Cs2CoCl4F2 (space group I4/mmm) by WC (remark: doubtful: it includes the strain energy of another functional's geometry) -> energy of mixing from Cs2CoF6 and Cs2CoCl6 in the Fm-3m structure 32.90 meV/atom